With vdW-DF3-opt1, we obtain for Bi on the Ta site (Bi_Ta) (7-fold site) in Ta3B4 (Immm) (1/15 substitution) a density of states within about 0.4 eV of the Fermi level of 0.286 states/eV per atom.
Calculations on Be2Cu4Sn2PS7 (Imm2) (close dopant pair) with r2SCAN yield a shortest distance between the two P atoms of 3.153 Å.
With r2SCAN, we obtain for the (001) surface of Ca2Ag3In2 (C2/m) (19.6 Å film) a mean distance to the nearest neighbour of 2.925 Å, a distance between the film's outermost nuclei of 18.66 Å and a shortest distance between two atoms of 2.761 Å.
With PBEsol, we obtain for a neutral La vacancy (V_La) in LaCoZn (P31m) (27-atom simulation cell, with respect to the elemental phases) a defect formation energy of 3.72 eV.
Calculations on Cd3SSeTe (Imm2) with r2SCAN yield an energy of formation of -0.68 eV per atom.
Calculations on Re substituting for Al in Ti3Al (P63/mmc) (1 in 6) with LDA yield a substitution energy of 1.43 eV.
Calculations on Cl on the N site (Cl_N) (site 1 of 2) in Ti4AuN3 (P63/mmc) (doped with 16.7% chlorine) with r2SCAN yield a lattice constant a of 3.031 Å, a lattice constant c of 24.57 Å, a mean distance from the doped site to its 6 nearest neighbours of 2.682 Å and a change in volume per atom of 7.333 %.
With PBEsol, we obtain for the (100) surface plane of LaNiRuGe2 (I-4m2) (10.2 Å thick film) a work function of 3.70 eV.
With MACE-MPA-0 (machine-learned potential), we obtain for Sn on the Al site (Sn_Al) in UAl3 (uranium trialuminide) (Pm-3m) (1/24 substitution) (remark: not the ground state) a substitution energy of 0.00 eV.
With PBEsol, we obtain for the (001) surface plane of Ni4Cu4Zn (I4/mmm) (7.1 Å thick film) a surface energy of 2.18 J/m².
With PBEsol, we obtain for a neutral In vacancy (V_In) (4-fold site) in Ba2ZnIn3Ga4 (P-4m2) (30-atom host supercell) a density of states within about 0.4 eV of the Fermi level of 0.373 states/eV per atom.
Calculations on the (11-20) surface plane of KLuO2 (R-3m) (8.4 Å thick film) with MACE-MPA-0 (machine-learned potential) yield a surface energy of 1.06 J/m².
With r2SCAN, we obtain for a neutral Ga vacancy in a sheet of GaBNP (32-atom cell) (remark: doubtful) a work function of 5.55 eV.
With mBEEF, we obtain for the (001) surface of Sc4FeBi (C2/c) (5.2 Å film) (remark: doubtful: it includes the strain energy of another functional's geometry) a surface energy of 1.21 J/m².
With r2SCAN, we obtain for Ca3Cu4Si2 (C2/m) a lattice constant a of 10.84 Å, a lattice constant b of 4.052 Å and a lattice constant c of 8.578 Å.
Calculations on the (11-20) surface of La2Ni2GeSi (P-6m2) (6.1 Å film) with HSE06 yield a calculated band gap of 0.00 eV.
Calculations on the (11-20) surface plane of GaB2P2Sb (P3m1) (9.0 Å thick film) with HSEsol yield a calculated band gap of 0.85 eV.
With HSE06+D3, we obtain for Au2As2SeS (Pc) a mean distance from S to its 3 nearest neighbours of 2.376 Å and a mean distance from Se to its 3 nearest neighbours of 2.476 Å.
With r²SCAN+D3(BJ)-ATM, we obtain for Pt2Cu (P63/mmc) a volume of 14.1 Å³ per atom.
With PBEsol, we obtain for In2Ga2PSb3 (P3m1) a lowest optical phonon at the zone centre (negative if imaginary) of 29.06 cm⁻¹.
Calculations on the (11-20) surface of NaLiBe2P2 (P-3m1) (9.1 Å film) with HSEsol yield a calculated band gap of 2.02 eV.
With r2SCAN, we obtain for the (100) surface plane of NbFe4B2 (Cmmm) (8.4 Å thick film) (remark: doubtful) a work function of 4.48 eV.
With r²SCAN+D3(BJ)+SOC, we obtain for the (010) surface plane of Ti4TaRu (C2/m) (4.5 Å thick film) a density of states within about 0.2 eV of the Fermi level of 1.463 states/eV per atom.
Calculations on Ba2RuAlO6 (Fm-3m) with r²SCAN+D3(BJ) (remark: not the ground state) yield a net moment of 0.30 μB per atom.